DFT results

Q: What does PET-MAD, in a cluster expansion on structures that the potential relaxed and DFT didn't give for Ta$_2$Re (space group No. 139)?
A: The ordering energy from an MLIP-based cluster expansion is 123 meV atom⁻¹.